Calculated properties

elpasolite K2NaAlF6; PBE; formation energy: -3.18 eV/atom
Pa2Rh6B (space group Fm-3m); r2SCAN; formation energy: -0.97 eV/atom
Pb2CdTeO6 (space group P21/c); r2SCAN; formation energy: -1.26 eV/atom
Zr3Pd (space group Pm-3n); PBE; formation energy: -0.31 eV/atom